According to SCAN+rVV10, CsCeS2 (#166) has a calculated widest gap near the Fermi level of 2.559 eV and a calculated gap between filled and empty levels of 0.000 eV.